{"compound": "La6WO12", "space_group": "R-3, No. 148", "system": "vacant W site", "method": "r²SCAN with HSE06 band edges", "transition level above valence band (-1/-2) [eV]": 1.71, "transition level below conduction band (-1/-2) [eV]": 2.86, "transition level above valence band (-2/-3) [eV]": 1.89, "transition level below conduction band (-2/-3) [eV]": 2.68}
{"compound": "BaSrCu2S2F2", "space_group": "P4mm", "system": "(100) surface, ending in BaCuSF over SrCuSF, from the bulk band edges", "method": "r2SCAN", "ionization potential [eV]": 2.92}
{"compound": "Ca5Ga6O14", "space_group": "Cmc21, No. 36", "system": "F replacing O, on the 8b lattice site at 0.16, 0.15, 0.91", "method": "r²SCAN with HSE06 band edges", "emission width at 300 K (hole capture at charge 0) [eV]": 0.86}
{"compound": "gallium sesquioxide", "space_group": "C2/m, No. 12", "system": "migration of the Mg interstitial, β-phase, charge state +2", "method": "HSE06", "migration barrier (along [0 1 0]) [eV]": 0.65}
{"compound": "Na2AuSb", "space_group": "Cmcm", "system": "Eu on Na's site, in the growth that favours it most", "method": "r²SCAN+rVV10 with HSE06 band edges", "remark": "further charges may be stable", "formation energy with Fermi level at valence band top (charge +2) [eV]": 0.17, "formation energy with Fermi level at valence band top (charge +1) [eV]": -0.04}
{"compound": "4H-carborundum", "system": "O replacing C next to P replacing C", "method": "HSE06", "binding energy (positive if they attract) (Fermi level at the valence band's top) [eV]": -0.83, "binding energy (positive if they attract) (Fermi level at mid-gap) [eV]": -0.21, "binding energy (positive if they attract) (Fermi level at the conduction band's bottom) [eV]": 1.10, "binding energy (positive if they attract) (between neutral defects) [eV]": 1.10}
{"compound": "monoclinic HfO2", "space_group": "P21/c", "system": "Ca on Hf's site next to Mg on Hf's site", "method": "r2SCAN", "remark": "the host may rearrange around Ca_Hf–Mg_Hf(0)", "metastable transition level above valence band (0/-1) [eV]": 0.47}
{"compound": "LaAu3In4 (001)", "space_group": "P4/mmm, No. 123", "system": "top layer 2 In, then Au", "method": "r2SCAN", "work function [eV]": 4.12}
{"compound": "double perovskite strontium yttrium tantalate", "system": "W replacing Ta", "method": "HSE06", "transition level above valence band (+1/0) [eV]": 3.91, "transition level below conduction band (+1/0) [eV]": 1.56, "transition level above valence band (0/-1) [eV]": 4.49, "transition level below conduction band (0/-1) [eV]": 0.98, "transition level above valence band (-1/-2) [eV]": 5.17, "transition level below conduction band (-1/-2) [eV]": 0.31}
{"compound": "Rb3Ac2BiS6", "space_group": "C2/m, No. 12", "system": "vacant S site, 8j, frac. coords. 0.23 0.34 0.71", "method": "r²SCAN+rVV10 with HSE06 band edges", "transition level above valence band (+2/+1) [eV]": 1.83, "transition level below conduction band (+2/+1) [eV]": 1.93, "transition level above valence band (+1/0) [eV]": 1.97, "transition level below conduction band (+1/0) [eV]": 1.79}
{"compound": "β-PtO2", "space_group": "Pnnm", "system": "F on O's site, in equilibrium with the phases into which the crystal would decompose", "method": "r²SCAN with HSE06 band edges", "remark": "further charges may be stable", "formation energy with Fermi level in mid gap [eV]": 0.77}
{"compound": "Bi2OSCl2", "space_group": "Pmc21, No. 26", "method": "r²SCAN+rVV10", "volume [Å³/atom]": 22.2}
{"compound": "barium tetragermanate-type BaSi4O9", "space_group": "P321, No. 150", "system": "Tb replacing Ba", "method": "r²SCAN with HSE06 band edges", "zero phonon line (hole capture at charge 0) [eV]": 4.68, "relaxation energy (hole capture at charge 0) [eV]": 0.84, "mean phonon energy (hole capture at charge 0) [meV]": 70, "classical barrier to nonradiative capture (hole capture at charge 0) [eV]": 4.42, "emission peak if radiative (hole capture at charge 0) [eV]": 3.84, "emission width at 300 K (hole capture at charge 0) [eV]": 0.61}
{"compound": "SrYBS4 (110)", "space_group": "P21/m, No. 11", "system": "top layer B, then half a layer of S and 2 S, from the bulk band edges", "method": "HSE06", "ionization potential [eV]": 6.21}
{"compound": "Sm2OS2", "space_group": "P21/c", "system": "(100) surface, ending in S over Sm", "method": "r2SCAN", "remark": "4f levels left out", "filled surface states above valence top [eV]": 0.39, "tensile surface stress averaged over directions [N/m]": 0.8}
{"compound": "BaZrV2O8", "space_group": "P-3m1", "system": "(10-12) surface, ending in O over O", "method": "r2SCAN", "outer atoms move out from slab middle (O) [Å]": -0.71}
{"compound": "calcium copper ruthenate (100)", "space_group": "Im-3, No. 204", "system": "top layer 2 O, then 2 O and 4 Ru and, on the other side, top layer CaCu3O4, then 2 O", "method": "r2SCAN", "mean surface energy [J/m²]": 1.46, "mean tensile surface stress averaged over directions [N/m]": 0.5}
{"compound": "TiBi (10-11)", "space_group": "P63/mmc, No. 194", "system": "top layer half a layer of Ti, then Bi", "method": "r2SCAN", "work function [eV]": 4.23}
{"compound": "HgxGe1−xTe (x = 0.733)", "space_group": "F-43m, No. 216", "system": "chemically disordered alloy", "method": "r²SCAN+rVV10", "remark": "The cell didn't keep the structure that is given, since its atoms moved up to 1.0 Å from their sites and it was strained by 5%, so its values are those of a distorted form", "mixing energy [meV/atom]": -19.6, "interaction parameter [eV per shared site]": -0.201, "density [g/cm³]": 7.30, "volume above Vegard's law [%]": -5.0}
{"compound": "1T-TiS2", "space_group": "P-3m1", "system": "O on S's site, in the growth that favours it most", "method": "r²SCAN+rVV10 with HSE06 band edges", "formation energy with Fermi level in mid gap [eV]": 0.46}
{"compound": "NaSmSe2", "space_group": "R-3m", "system": "interstitial H, in the growth that favours it most", "method": "r²SCAN+rVV10 with HSE06 band edges", "formation energy with Fermi level at valence band top (charge +1) [eV]": 0.58, "formation energy with Fermi level at valence band top (charge -1) [eV]": 3.41}
{"compound": "tetragonal Sr2ZnMoO6", "system": "N replacing O, Wyckoff position 4e at (0, 0, 0.26)", "method": "r²SCAN with HSE06 band edges", "transition level above valence band (+3/+2) [eV]": 1.19, "transition level below conduction band (+3/+2) [eV]": 2.45}
{"compound": "Nd3TaO7 (011)", "space_group": "C2221, No. 20", "system": "top layer O, then O, O and 2 O", "method": "r2SCAN", "remark": "4f levels left out", "filled surface states above valence top [eV]": 0.22, "tensile surface stress averaged over directions [N/m]": 2.0}
{"compound": "MnB", "space_group": "Cmcm", "system": "B migration by the interstitial mechanism, path: the easiest", "method": "r²SCAN on a learned potential's paths", "migration barrier [eV]": 1.75}